DFT results

Task: estimate the the study of adsorption in HSE06 (starting from r2SCAN+rVV10's structures) result for the (010) face of monoclinic Ac2HfMgTe6 (#14).
Answer: adsorption energy of CO by HSE06 -0.25 eV

Task: estimate the hybrid DFT (HSE06) result for hexagonal NaO4RbSc2 (#194).
Answer: calculated least direct gap 5.89 eV, calculated band gap with spin-orbit coupling 5.29 eV, density 4.15 g/cm³ and energy above competing phases 13 meV/atom

Q: What does DFT (r2SCAN) give for FeNiRh2Zn2 (P-3m1)?
A: The density is 9.79 g/cm³, the cohesive energy is 4.20 eV/atom and the states at Fermi level is 0.227 per eV per atom.

Task: estimate the DFT (r2SCAN) result for the (001) face of tetragonal C4NTi4V (#87).
Answer: work function 3.9 eV

Q: What does DD-RSH-CAM with spin-orbit coupling give for RbHgBr3 (P4/mmm)?
A: The calculated excess of the least direct gap over the band gap by DD-RSH-CAM is 0.85 eV.

Task: estimate the DFT (r2SCAN) result for the (021) face of orthorhombic Si2ThY (#63) (remark: on (021)).
Answer: barrier to splitting gaseous N2 in r2SCAN 0.00 eV

Task: estimate the r2SCAN+rVV10 result for Ga7Se10 (I-4).
Answer: formation energy -0.6 eV per atom

Q: What does hybrid DFT (HSE06) give for AcCu8In7O16 (C2/m)?
A: The calculated band gap is 1.9 eV.